Simulation summary

HSE06 predicts that N on O's site next to a vacancy of In in bixbyite In2O3 (Ia-3) (charge +1, spin 1/2, on the In site with 6 O at a mean 2.19 Å, about C1 symmetry) (remark: this charge is never the stable one) has a net spin magnetization summed over all In sites of 0.03 electrons, a net spin magnetization summed over all N sites of 0.71 electrons and a net spin magnetization summed over all O sites of 0.26 electrons.